First-principles data

Compound, Symmetry, Case, Method, Shortest B-Al interatomic distance [Å], Shortest B-Nb interatomic distance [Å], Distance from B to the nearest ideal Al lattice site [Å], B jump distance [Å]
NbAl3, I4/mmm, "B migration by the interstitial mechanism, at the highest saddle for diffusion within the (001) plane, B next to 4 Al and 2 Nb", r2SCAN, 1.94, 2.19, 1.43, 2.38